| Crystal | Case | Theory | Remark | a_iso(²⁷Al) [MHz] | ²⁷Al dipolar hyperfine coupling b (A∥ = a_iso + 2b) [MHz] |
|---|---|---|---|---|---|
| wurtzite aluminium nitride | point defect Ru_Al, charge 0, spin 1/2, about C1 symmetry, nucleus: Al with 4 N at 1.88 to 1.90 Å, 3.13 Å from the atom with the most spin | r2SCAN on HSE06 geometries | the isotropic part lacks core polarization | 8.73 | 0.81 |
| corundum (aluminum(III) oxide) | C_Al-Ge_Al complex, charge -1, spin 1/2, about C3 symmetry, nucleus: Al with 6 O at 1.84 to 1.98 Å, 3.1 Å from the atom with the most spin, mean of 3 alike | r2SCAN on HSE06 geometries | this charge is never the stable one; the isotropic part lacks core polarization | 4.56 | 0.66 |